Calculated properties

PBEsol + Boltzmann transport with a constant mean free path gives CaMgPd (Pnma) (DFT-r2SCAN optimised structure, b_0 < a_0 < c_0) (remark: not checked against measurements) an orbital contribution to the transverse MR ratio (3-axis avg., B·λ = 100 T·nm) of 3.2 %, an orbital contribution to the transverse MR ratio (3-axis avg., B·λ = 1000 T·nm) of 59 %, a longitudinal orbital MR (three-axis average, field × mean free path = 100 T nm) of 1.6 % and a longitudinal orbital MR (three-axis average, field × mean free path = 1000 T nm) of 24 %.

PBEsol + Boltzmann transport with a constant mean free path gives Rh3Te8 (R-3) (cell and coordinates from the r²SCAN meta-GGA) (remark: not checked against measurements; without dispersion, so weakly bound layers or chains may lie too far apart) an orbital contribution to the transverse MR ratio (3-axis avg., B·λ = 100 T·nm) of 0.65 %, an orbital contribution to the transverse MR ratio (3-axis avg., B·λ = 1000 T·nm) of 25 %, a longitudinal orbital MR (three-axis average, field × mean free path = 100 T nm) of 0.48 % and a longitudinal orbital MR (three-axis average, field × mean free path = 1000 T nm) of 11 %.

r2SCAN+SOC + Boltzmann transport with a constant mean free path predicts that CsO6Te2 (Fd-3m) (cell and coordinates from the r²SCAN meta-GGA) (remark: not checked against measurements; its Fermi surface is small, so slight doping could change this greatly) has an orbital contribution to the transverse MR ratio (3-axis avg., B·λ = 100 T·nm) of 8.4 %, an orbital contribution to the transverse MR ratio (3-axis avg., B·λ = 1000 T·nm) of 300 %, a longitudinal orbital MR (three-axis average, field × mean free path = 100 T nm) of 1.0 % and a longitudinal orbital MR (three-axis average, field × mean free path = 1000 T nm) of 11 %.

r2SCAN+SOC + Boltzmann transport with a constant mean free path predicts that LiPd2Sn (Fm-3m) (cell and coordinates from the r²SCAN meta-GGA) (remark: not checked against measurements; the lattice has imaginary phonons at 295 K in one or more functionals) has an orbital contribution to the transverse MR ratio (3-axis avg., B·λ = 100 T·nm) of 0.75 %, an orbital contribution to the transverse MR ratio (3-axis avg., B·λ = 1000 T·nm) of 21 %, a longitudinal orbital MR (three-axis average, field × mean free path = 100 T nm) of 0.13 % and a longitudinal orbital MR (three-axis average, field × mean free path = 1000 T nm) of 4.4 %.

HSE06 + Boltzmann transport with a constant mean free path gives face-centered cubic K (cell and coordinates from the r²SCAN meta-GGA) (remark: not checked against measurements) an orbital contribution to the transverse MR ratio (3-axis avg., B·λ = 100 T·nm) of 0.00 %, an orbital contribution to the transverse MR ratio (3-axis avg., B·λ = 1000 T·nm) of 0.001 %, a longitudinal orbital MR (three-axis average, field × mean free path = 100 T nm) of 0.00 % and a longitudinal orbital MR (three-axis average, field × mean free path = 1000 T nm) of 0.001 %.

r2SCAN+SOC + Boltzmann transport with a constant mean free path predicts that IrLuSn (P-62m) (cell and coordinates from the r²SCAN meta-GGA) (remark: not checked against measurements) has an orbital contribution to the transverse MR ratio (3-axis avg., B·λ = 100 T·nm) of 1.5 %, an orbital contribution to the transverse MR ratio (3-axis avg., B·λ = 1000 T·nm) of 33 %, a longitudinal orbital MR (three-axis average, field × mean free path = 100 T nm) of 0.68 % and a longitudinal orbital MR (three-axis average, field × mean free path = 1000 T nm) of 13 %.

r2SCAN+SOC + Boltzmann transport with a constant mean free path gives Pd5B2 (C2/c) (r2SCAN structure, axes b < c < a) (remark: not checked against measurements) an orbital contribution to the transverse MR ratio (3-axis avg., B·λ = 100 T·nm) of 2.4 %, an orbital contribution to the transverse MR ratio (3-axis avg., B·λ = 1000 T·nm) of 57 %, a longitudinal orbital MR (three-axis average, field × mean free path = 100 T nm) of 1.1 % and a longitudinal orbital MR (three-axis average, field × mean free path = 1000 T nm) of 24 %.

r2SCAN+SOC + Boltzmann transport with a constant mean free path gives CuLi2Sn (F-43m) (cell and coordinates from the r²SCAN meta-GGA) (remark: not checked against measurements) an orbital contribution to the transverse MR ratio (3-axis avg., B·λ = 100 T·nm) of 0.48 %, an orbital contribution to the transverse MR ratio (3-axis avg., B·λ = 1000 T·nm) of 20 %, a longitudinal orbital MR (three-axis average, field × mean free path = 100 T nm) of 0.41 % and a longitudinal orbital MR (three-axis average, field × mean free path = 1000 T nm) of 16 %.